compound; symmetry; theory; remark; ΔEf [eV per atom]
ordered MgS0.5Se0.5; I-42d, No. 122; SG4; doubtful: it includes the strain energy of another functional's geometry; -1.22
SnCd3SeTe3; R3m, No. 160; HSE06; -; -0.48
ZrAlSe; P4/nmm, No. 129; PBEsol; -; -0.91
HfTiAl2; P4/mmm; PBEsol; -; -0.38
GeSi4C5; P3m1; PET-MAD-S 1.6 (machine-learned potential); -; -0.19
Ca3MgPNI2; Pm, No. 6; PBEsol; -; -1.27
Sc3YAl8; P3m1; AM05; doubtful: it includes the strain energy of another functional's geometry; -0.49
PbZn2Te3; Imm2; HSE06; -; -0.46